DFT results

Calculations on YFeSi (P4/nmm, #129) with r²SCAN+rVV10 yield a bulk modulus of 97 GPa.

Calculations on ArCo12Al38 (Cm) (no spin) with r2SCAN yield a heat of formation of -0.27 eV/atom.

Calculations on ZrIrAs (Pnma, #62) with HSE06 yield a theoretical band gap of 0.00 eV.

Calculations on Sc2RhGa(111) (Fm-3m, #225) with r²SCAN+rVV10 yield a specific surface energy of 1.57 J m⁻².

With r²SCANh, we obtain for chalcopyrite ZnSiAs2 (I-42d) a heat of formation of -0.30 eV/atom. As measured, ZnSiAs2 (I-42d) has a formation enthalpy of -92.9 kJ/mol.

With r2SCAN, we obtain for LaSnO (P4/nmm, #129) a bulk modulus of 72 GPa.

Calculations on DyMg2Cr3S8 (R-3m) with r²SCAN+rVV10 yield a bulk modulus of 80 GPa.

With the study of doping limits (r²SCAN, against HSE06's band edges), we obtain for Ga3AlN4 (Pm, #6) an n-type pinning energy below the CBM of -0.84 eV, a p-type dopability limit above the valence band edge of 0.29 eV and a lower of the n-type and p-type doping limits of -0.84 eV.

With r2SCAN, we obtain for Zr2BN (I4_1/amd, #141) a shear modulus G of 148 GPa and an elastic modulus (E) of 358 GPa.

With RPBE, we obtain for La2PdCu5 (Cmcm, #63) a ΔE_H (RPBE) of -0.44 eV.

With r2SCAN, we obtain for TiNbCu (P4/nmm) a Wulff shape elongation of 1.01, a Wulff shape flatness of 1, a largest {hkl} Wulff area fraction of 37 %, an average surface energy γ_avg of the Wulff particle of 2.14 J m⁻², an energy of formation of a 5 nm nanocrystal of 0.183 eV/atom and a particle sphericity from the Wulff construction of 0.96.

Calculations on AuSi (Pnma, #62) with r²SCAN+rVV10 yield a net magnetization of 0.00 Bohr magnetons per atom.